When In5Co4Fe (P4/mmm) is calculated with DFT (PBEsol), the density is 9.748 g/cm³, the mean distance to the nearest neighbour is 2.668 Å, the lattice constant a is 3.056 Å, the lattice constant c is 15.79 Å and the mean distance from the In site to its 8 nearest neighbours is 2.677 Å.
In the lab, TiGe2 (TiSi2 type, Fddd) shows a density of 6.69 g/cm³ (X-ray). When TiGe2 (titanium digermanide) (Pnma) is calculated with DFT (r2SCAN), the density is 6.523 g/cm³, the mean distance to the nearest neighbour is 2.593 Å, the lattice constant a is 6.077 Å, the lattice constant b is 3.633 Å, the lattice constant c is 8.908 Å and the mean distance from the Ti site to its 9 nearest neighbours is 2.734 Å.
We ran DFT (r2SCAN) on TiSc2SbO6 (R3) and found that its density is 4.768 g/cm³, its mean distance to the nearest neighbour is 2.032 Å, its lattice constant a is 5.447 Å, its lattice constant c is 14.46 Å and its mean distance from the Sb site to its 3 nearest neighbours is 2.201 Å.
We ran hybrid DFT (HSE06) on TaAlPb2O6 (P4/mmm) (P4/mmm order with 33% unlike pairs) and found that its density is 9.788 g/cm³ and its mean distance to the nearest neighbour is 2.085 Å.
We ran r²SCAN+D3(BJ) on SnSeTe (P1) and found that its density is 5.297 g/cm³, its mean distance to the nearest neighbour is 2.630 Å, its lattice constant a is 4.091 Å, its lattice constant b is 6.823 Å, its lattice constant c is 7.697 Å and its mean distance from the Sn site to its 4 nearest neighbours is 2.674 Å.
We ran DFT (r2SCAN) on Sn2S (P63/mmc) and found that its density is 6.105 g/cm³, its mean distance to the nearest neighbour is 2.829 Å, its lattice constant a is 3.549 Å, its lattice constant c is 13.44 Å and its mean distance from the Sn site to its 3 nearest neighbours is 2.829 Å.
We ran DFT (r2SCAN) on Au2LaO4 (I41/a) and found that its density is 10.05 g/cm³, its mean distance to the nearest neighbour is 2.146 Å, its lattice constant a is 6.152 Å, its lattice constant c is 10.43 Å and its mean distance from the Au site to its 4 nearest neighbours is 2.086 Å.
When LiNbIrAl (P4222) is calculated with DFT (r2SCAN), the density is 8.922 g/cm³, the mean distance to the nearest neighbour is 2.687 Å, the lattice constant a is 5.815 Å and the lattice constant c is 7.023 Å.
We ran DFT (r2SCAN) on GaNbHf2 (Cmcm) and found that its density is 11.39 g/cm³, its mean distance to the nearest neighbour is 2.851 Å, its lattice constant a is 6.372 Å, its lattice constant b is 9.779 Å, its lattice constant c is 4.862 Å and its mean distance from the Ga site to its 12 nearest neighbours is 3.004 Å.
When Co2BaSi (P63/mmc) is calculated with DFT (PBEsol) (remark: doubtful), the density is 6.049 g/cm³ and the lattice constant c is 11.06 Å.
We ran DFT (r2SCAN) on Al3Ru4Mo (Pmmm) and found that its density is 8.828 g/cm³ and its mean distance to the nearest neighbour is 2.607 Å.
We ran DFT (r2SCAN) on GaRuCr (P3m1) and found that its density is 9.016 g/cm³, its mean distance to the nearest neighbour is 2.580 Å, its lattice constant a is 4.244 Å, its lattice constant c is 5.261 Å and its mean distance from the Ru site to its 14 nearest neighbours is 2.788 Å.
When ScHf3C2Te2 (P-3m1) (P-3m1 order with 0% unlike pairs) is calculated with DFT (r2SCAN), the density is 10.09 g/cm³, the mean distance to the nearest neighbour is 2.488 Å, the lattice constant a is 3.530 Å and the lattice constant c is 26.23 Å.
When HgLa3O (Pm-3m) is calculated with DFT (r2SCAN), the density is 8.171 g/cm³, the mean distance to the nearest neighbour is 2.734 Å, the lattice constant a is 5.049 Å and the mean distance from the Hg site to its 12 nearest neighbours is 3.570 Å.
When Al5Ga2P7 (R3m) is calculated with DFT (r2SCAN), the density is 2.853 g/cm³, the mean distance to the nearest neighbour is 2.366 Å, the lattice constant a is 3.866 Å, the lattice constant c is 66.26 Å and the mean distance from the P site to its 4 nearest neighbours is 2.367 Å.
When PdFeZr4P2 (Pm) is calculated with DFT (PBEsol), the density is 7.213 g/cm³, the mean distance to the nearest neighbour is 2.527 Å, the lattice constant a is 5.266 Å, the lattice constant b is 3.688 Å, the lattice constant c is 7.450 Å and the β of the conventional cell is 110.4 °.
We ran DFT (r2SCAN) on In3Fe (P42/mnm) and found that its density is 7.966 g/cm³, its mean distance to the nearest neighbour is 2.607 Å, its lattice constant a is 6.825 Å, its lattice constant c is 7.165 Å and its mean distance from the In site to its first shell of neighbours is 2.661 Å.
We ran hybrid DFT (HSE06) on Pb2RuBiO6 (Fm-3m) and found that its density is 9.279 g/cm³, its mean distance to the nearest neighbour is 2.169 Å, its lattice constant a is 8.374 Å and its mean distance from the Pb site to its 12 nearest neighbours is 2.965 Å.
When ZnCu2Sc (P4/mmm) (P4/mmm order with 67% unlike pairs) is calculated with DFT (r2SCAN), the density is 6.535 g/cm³ and the mean distance to the nearest neighbour is 2.733 Å.
When In3AsS3 (P21/m) is calculated with DFT (PBEsol), the density is 5.368 g/cm³, the mean distance to the nearest neighbour is 2.592 Å, the lattice constant a is 7.871 Å, the lattice constant b is 3.803 Å, the lattice constant c is 10.66 Å and the β of the conventional cell is 91.26 °.
When ZnCu2SiSSe3 (P1) is calculated with hybrid DFT (HSE06), the density is 4.913 g/cm³ and the mean distance to the nearest neighbour is 2.273 Å.
We ran DFT (r2SCAN) on GaAl5As5Se (P1) and found that its density is 4.914 g/cm³, its mean distance to the nearest neighbour is 2.596 Å, its lattice constant a is 6.455 Å, its lattice constant b is 6.468 Å, its lattice constant c is 6.490 Å and its mean distance from the Ga site to its 6 nearest neighbours is 2.702 Å.
When MgAgCaSr (P21/m) is calculated with DFT (PBEsol), the density is 3.516 g/cm³ and the mean distance to the nearest neighbour is 3.037 Å.
We ran hybrid DFT (HSE06) on Zr3Sr2O8 (C2/m) and found that its density is 4.792 g/cm³, its mean distance to the nearest neighbour is 2.135 Å, its lattice constant a is 11.87 Å, its lattice constant b is 6.568 Å, its lattice constant c is 5.487 Å and its β of the conventional cell is 110.8 °.